DFT results

An As atom (bonded to 2 Ga at 2.52 to 2.56 Å, 1 As at 2.57 Å and 1 In at 2.78 Å; 1.8 Å from the defect's centre; 1.4 Å into the In0.5Ga0.5As from the interface) at an As dangling bond (backed by two Ga and one In) with added F (charge 0; 0.3 Å into the amorphous Al2O3 from the interface) in a stack of Al₂O₃/In₀.₅Ga₀.₅As(110) stack was studied in HSE06 ΔSCF (remark: atoms' shifts narrowly missed their lab check; one small model of the interface; the alloy is an ordered stand-in; the passivant doesn't stay bonded at the defect; the defect has rebonded away from its first site), where its As 3d XPS peak shift towards higher binding energy from the mean peak position inside defect-free In₀.₅Ga₀.₅As equals 0.43 eV.

An added O atom (bonded to 2 Ti at 2.01 to 2.20 Å and 2 Zr at 2.18 to 2.28 Å; 1.5 Å into the orthorhombic Hf0.5Zr0.5O2 from the electrode's outer plane that the polarization points away from) at interstitial O (1.5 Å into the orthorhombic Hf0.5Zr0.5O2 from the electrode's outer plane that the polarization points away from) in a stack of orthorhombic Hf₀.₅Zr₀.₅O₂ capacitor with TiN(111) electrodes and an excess of 5.6 oxygen atoms per nm² was studied in DFT-r2SCAN (remark: one small model of the interface; the oxide has a head-to-head domain wall; includes a wider rearrangement of the stack; atoms move off their sites), where its ground-state Bader charge of O equals -1.35 e and its number of electrons gained by the core-ionized atom in bands within ~1 eV of E_F equals -0.02.

Within r2SCAN+rVV10, diamond(111), with one H on each top C atom, after replacing 18.3 H per nm² by Cl (0.88 nm² cell) (remark: a rebuilt layer, which a real surface needn't reach) is found to have a q_Cl from Bader charge analysis, averaged over added Cl with 1 C in the first coordination shell of -0.22 e and an average Cl-C distance for added Cl with 1 bonded C neighbors of 1.831 Å.

an interface-adjacent H interstitial in the Al₂O₃/Al₀.₂₅Ga₀.₇₅N(0001) heterostructure (4.6 Å into the amorphous Al2O3 from interface 2, the N face, (000-1), of Al0.25Ga0.75N against Al2O3, bonded to 1 O at charge +1, bonded to 2 Al at charge -1) was studied in HISS (remark: one site in one model; one charge is only metastable; its depth differs with its charge; the same calculation in HSE06 missed its lab check), where its energy of the +1/0 transition level relative to the valence-band edge of Al₀.₂₅Ga₀.₇₅N equals 5.45 eV.